## OH-terminated amorphous SiO$_2$ (4.1 OH nm⁻²), band of the rock of CH3 bonded to Si (the 2nd highest in wavenumber of 3 such; one mode per cell) at the reacting site before the step O-H* + O-SiMe2(NMe2)* → (O)2SiMe2* + HNMe2 (earlier: SiMe2(NMe2)2 binds at O-H and loses NMe2 as HNMe2), 1.5 nm² supercell
r2SCAN+rVV10 results
remark: not checked against measurements; one small patch, and a learned potential made the glass
infrared intensity (per cell, field normal to the surface): 0.0 km/mol

## Si(100)-(2×1), with one H on each dimer atom, band of the rock of CH3 bonded to C (mixed with the C-C stretch of CH3 bonded to C; the higher in wavenumber of 2 such; one mode per cell) at the reacting site after the step Si-H* + Hf(NEtMe)4 → Si-NEtMe* + HfH(NEtMe)3, 1.2 nm² cell
r2SCAN+rVV10 results
remark: not checked against measurements; this method's intensities are noisy on Si and Ge, and weak ones by twofold or more; the product may have lower forms
infrared intensity (per cell, field normal to the surface): 0.0 km/mol

## β-Si$_3$N$_4$(0001) with 6.0 NH$_2$/nm² and 6.0 NH/nm², band of the antisymmetric N-C stretch of CH3 bonded to N (mixed with the rock of CH3 bonded to N; one mode per cell) at the reacting site after the step N-H* + HfCp(NMe2)3 → N-Hf(C5H5)(NMe2)2* + HNMe2, 1.5 nm² supercell
rev-vdW-DF2 results
remark: not checked against measurements; the product may have lower forms
infrared intensity (per cell, field normal to the surface): 22 km/mol